Calculated properties

* La-Sn compound La$_{4}$Sn (Imma, orthorhombic): r²SCAN average Bader charge of La 0.43 e, average Bader charge of Sn -1.73 e
* Pd6Pt3Al (P21/m): r²SCAN average Bader charge of Pd -0.25 e, average Bader charge of Pt -0.17 e, average Bader charge of Al 1.99 e
* Ni-Mn-Al compound Ni$_{2}$MnAl (P4/mmm, tetragonal): r²SCAN average Bader charge of Ni -1.12 e, average Bader charge of Mn 0.53 e, average Bader charge of Al 1.72 e
* strontium palladium gallium silicide (SrPdGaSi$_{2}$) (I-4m2, tetragonal): r²SCAN average Bader charge of Sr 1.35 e, average Bader charge of Pd -0.78 e, average Bader charge of Ga 0.15 e, average Bader charge of Si -0.36 e
* Sr3In4Ge4 (Immm): r²SCAN average Bader charge of Sr 1.37 e, average Bader charge of In -0.03 e, average Bader charge of Ge -1.00 e
* CmPoCl (Pnma, orthorhombic): r2SCAN+rVV10 average Bader charge of Cm 1.74 e, average Bader charge of Po -0.96 e, average Bader charge of Cl -0.78 e
* cesium cadmium chloride (Cs$_{2}$Cd$_{3}$Cl$_{8}$) (C2/m, monoclinic): r2SCAN+rVV10 average Bader charge of Cs 0.88 e, average Bader charge of Cd 1.23 e, average Bader charge of Cl -0.68 e
* C6H14N2 (P21/c): r2SCAN+rVV10 average Bader charge of C 0.34 e, average Bader charge of H 0.01 e, average Bader charge of N -1.09 e
* calcium rhodium antimonide (Ca$_{6}$RhSb$_{2}$) (P-62m, hexagonal): r2SCAN+rVV10 average Bader charge of Ca 1.28 e, average Bader charge of Rh -3.24 e, average Bader charge of Sb -2.21 e
* Ti-Cr-Ni compound TiCrNi$_{6}$ (P-6m2, hexagonal): r²SCAN average Bader charge of Ti 1.45 e, average Bader charge of Cr 0.87 e, average Bader charge of Ni -0.39 e
* Sc-Ag-Ga compound ScAgGa (C2/m, monoclinic): r²SCAN average Bader charge of Sc 1.58 e, average Bader charge of Ag -0.99 e, average Bader charge of Ga -0.59 e
* Y$_{2}$(CN$_{2}$)$_{3}$ (C2/m, monoclinic): r²SCAN average Bader charge of Y 2.24 e, average Bader charge of C 1.79 e, average Bader charge of N -1.64 e